First-principles data

## AlN(10-10) with one NH2 on each surface Al atom and one H on each surface N atom, surface N atom (bonded to 2 H and Al, and to Mo of the adsorbate; 0.1 Å above the adsorbate-free surface's top heavy atom) beside the adsorbed product of the step N-H* + MoO2Cl2 → N-MoO2Cl* + HCl, θ = 1.08 nm⁻²
r2SCAN+rVV10 results
remark: the product may have lower forms
N–H bond length: 1.02 Å
N–Al bond length: 1.90 Å
d(N–Mo_ads): 2.30 Å

## OH-terminated α-cristobalite SiO2(101) bearing 4.9 single Si–OH groups per square nanometer, N atom (in C16H41N4Nb; bonded to H, 2 C and Nb; donating an H bond to O; N-C 1.49 Å, N-Nb 2.38 Å) of reacted Nb(NtBu)(NEt2)3 (turned into C16H41N4Nb (with H2 from the slab, on O)), θ = 0.61 nm⁻²
r2SCAN+rVV10 results
remark: other products may be lower
N–H bond length: 1.02 Å
length of the hydrogen bond donated to oxygen, measured between H and the acceptor: 2.27 Å
vertical distance above the highest heavy atom of the adsorbate-free surface: 1.5 Å